Calculated properties

compound & case & method & remark & segregation energy from a substitutional site in bulk IrAl (negative if bound) [eV] \\
\hline
W→Ir substitution (W in place of Ir) at the Σ3 (112)[1-10] symmetric tilt GB in CsCl-structure IrAl & substitutional at an Ir site 1.4 Å from the GB plane, one solute per 0.88 nm² & r2SCAN & not checked against measurements & 0.23 \\